Simulation summary

gas-phase dissociation SiCl2(OEt) → SiCl2 + OEt; r²SCAN-D4//ωB97X-D3(BJ) (remark: not checked against measurements; a structure keeps a stray imaginary mode); bond dissociation energy at 0 K 3.11 eV
clean ruthenium (0001) surface, reaction HfCp(NMe2)3 → C11H22HfN3* + H* (by C-H scission; HfCp(NMe2)3 = (cyclopentadienyl)tris(dimethylamido)hafnium) at a full inhibitor layer of bis(dimethylamino)dimethylsilane (bound by SiMe2(NMe2)2 → SiC6H17N2* + ½ H2; 1.9 per nm²), supercell area of 1.57 nm²; r²SCAN+rVV10 (remark: not checked against measurements; the inhibitors move aside, over an unknown barrier); reaction energy (from the separated reactants to the adsorbed products) -0.45 eV
the gas-phase dissociative electron attachment e⁻ + InH3(C2H4) → InH2(C2H4)⁻ + H; r²SCAN-D4//ωB97X-D3(BJ) (remark: not checked against measurements); thermochemical threshold energy at 0 K 1.85 eV
wurtzite GaN with 4.17% Nd on the cation sublattice, cell and ions relaxed to zero stress, single Ga46Nd2N48 SQS cell; LDA (remark: the same calculation in r2SCAN+rVV10 missed its lab check); optical permittivity perpendicular to c 5.88; optical permittivity along c 6.02
hydroxylated α-Al2O3(0001), with 15.3 bridging OH per nm², reaction O-H* + WF6 → O-WF5* + HF (first ligand exchange), 1.37 nm² cell; ωB97M-V//r²SCAN+rVV10 (remark: r2SCAN+rVV10 missed its lab check on barriers); activation barrier (from an intermediate) 0.47 eV; transition-state energy (relative to the separated reactants) -0.57 eV; reverse barrier (from an intermediate) 0.78 eV; overall barrier (largest rise from any state to a later one, desorption included) 0.79 eV
an adlayer of SiH3 on Mo/Si-terminated tetragonal MoSi2(110), 1.25 nm² cell; optB88-vdW//rev-vdW-DF2 (remark: not checked against measurements); mean formation energy per adsorbate (6.4 per nm², against SiH4(g) and H2(g)) -0.82 eV; mean formation energy per adsorbate (7.2 per nm², against SiH4(g) and H2(g)) -0.68 eV; mean formation energy per adsorbate (8.0 per nm², against SiH4(g) and H2(g)) -0.55 eV
the aqueous cleavage of the Zr-N bond of Zr(OH)3-NHZr(OH)3 (a cluster model of the oxidised surface of a nitride of Zr) by water, 3 further explicit waters, in pure water, hydrolysis; PBE0-D3(BJ)/SMD//B3LYP-D4 (remark: this method missed its lab check; the change with temperature is unreliable; rough, as its top isn't a saddle; the metal has fewer neighbors than in many solids, so may react far more easily than its film; the metal may hold too few waters; ωB97M-V's barriers on metals are below measured ones; forms with a further bridge, which can be much lower, were left out); log10 of the Eyring rate per bond in s⁻¹ (80 °C, in pure water) 7.3; log10 of the Eyring rate per bond in s⁻¹ (160 °C, in pure water) 8.6
polar orthorhombic (Pca21) HfO2 with Ti on 6.25% of the cation sites, (111) film at +3% biaxial strain, one quasi-random Hf30Ti2O64 cell, uniform polarization reversal through the tetragonal structure; HSE06 on r²SCAN+rVV10 geometries; theoretical band gap (at the transition state) 4.8 eV
adsorbate-free Cu(111), O atom (in C5MoO5; bonded to C; one of 5 alike) of the adsorbed product of the step Mo(CO)6 → Mo(CO)5* + CO*, 1.14 nm⁻² coverage; r²SCAN ΔSCF on r²SCAN+rVV10 geometries (remark: its lab check passed, but had no case like this; the product may have lower forms); core-level O 1s binding energy (from the Fermi level, calibrated to one measured line) 532.37 eV
ZnTe (space group F-43m, No. 216), tin substitutional on tellurium (Sn(Te)); DD-RSH-CAM; distance from the Sn atom to its nearest neighbour, Zn (charge -1) 2.53 Å; displacement of the Sn atom from the lattice site (charge -1) 0.07 Å; distance from the Sn atom to its nearest neighbour, Zn (charge -2) 2.50 Å; displacement of the Sn atom from the lattice site (charge -2) 0.05 Å
clean platinum (111) surface, tricarbonyl(trimethylenemethane)ruthenium adsorbed on a full inhibitor layer of bis(dimethylamino)dimethylsilane (bound by SiMe2(NMe2)2 → SiC6H17N2* + ½ H2; 1.2 per nm²), supercell area of 1.67 nm²; transition-state theory on rev-vdW-DF2//r²SCAN+rVV10 (remark: not checked against measurements; with estimated vibrations); Arrhenius activation energy of molecular desorption (250 °C) 1.62 eV; log10 of the rate constant of molecular desorption in s⁻¹ (150 °C) -0.4; log10 of the rate constant of molecular desorption in s⁻¹ (250 °C) 3.3; log10 of the rate constant of molecular desorption in s⁻¹ (350 °C) 5.8
an isolated pair of neutral Y and Hg atoms, lowest electronic state found, head-on collision, by centre-of-mass energy; scalar-relativistic r²SCAN (remark: not checked against measurements); distance of closest approach (at 1 eV) 2.373 Å; distance of closest approach (at 3 eV) 2.137 Å; distance of closest approach (at 10 eV) 1.831 Å; distance of closest approach (at 30 eV) 1.535 Å; distance of closest approach (at 100 eV) 1.227 Å; distance of closest approach (at 300 eV) 0.974 Å